DFT-PBEsol predicts that the (001) surface of VSi2O6 (space group C2/c) (10.0 Å film) has an E_vac − E_F of 7.09 eV.
DFT-PBEsol gives the (100) surface of PtNi8 (space group I4/mmm) (15.0 Å film) an E_vac − E_F of 4.70 eV.
DFT-PBEsol gives the Au₂NiMo(110) surface (space group No. 99) (3.9 Å film) an E_vac − E_F of 4.92 eV.
DFT-PBEsol gives the Sr₂As(100) surface (space group No. 139) (11.9 Å film) an E_vac − E_F of 2.50 eV.